Simulation summary

| compound | space group | case | functional | remark | top zone-centre optical mode [cm^-1] |
|---|---|---|---|---|---|
| 2H-WTe₂ | - | +1.6% [0001] uniaxial strain, lateral dimensions fixed | vdW-DF-cx | without LO-TO splitting | 246 |
| Pt2 W1 | Immm, no. 71 | under 8 GPa | HISS | without LO-TO splitting | 209 |